{"formula": "K2CuP", "sg": "Cmcm", "xc": "r2SCAN", "density [g/cm³]": 2.76, "energy above competing phases [meV/atom]": -28, "cohesive energy [eV/atom]": 2.68}
{"formula": "SrCa", "sg": "Pm-3m", "xc": "r2SCAN", "density [g/cm³]": 2.13, "energy above competing phases [meV/atom]": 33, "cohesive energy [eV/atom]": 1.91, "states at Fermi level [per eV per atom]": 1.59}
{"formula": "LiCrSe2", "sg": "I41/amd, #141", "xc": "r2SCAN", "net magnetic moment [μB/atom]": 0.75}
{"formula": "Zn(NH2)Cl", "sg": "I212121", "xc": "r2SCAN+rVV10", "calculated least direct gap [eV]": 4.41}